Sr2NbO4 [I4/mmm, No. 139] by r²SCAN → electronic density of states near the Fermi level (within about 0.2 eV) 0.411 states/eV per atom